DFT results

Task: estimate the ωB97X-D3(BJ) result for gaseous AlBr3(CO)⁺ (doublet, cation of: tribromo(carbonyl)aluminium).
Answer: maximum Hirshfeld spin population on a single Br atom 0.50 and Hirshfeld spin density on the CO ligand 0.00

Q: What does ωB97X-D3(BJ) give for gaseous ScBr2(NH2)⁺ (doublet, cation of: amidodibromoscandium)?
A: The maximum Hirshfeld spin population on a single Br atom is 0.13 and the Hirshfeld spin population of the amido group is 0.86.

Q: What does ωB97X-D3(BJ) give for gaseous BBr3(NCMe)⁺ (doublet, cation of: (acetonitrile)tribromoboron)?
A: The maximum Hirshfeld spin population on a single Br atom is 0.49 and the Hirshfeld spin population on the acetonitrile ligand is 0.00.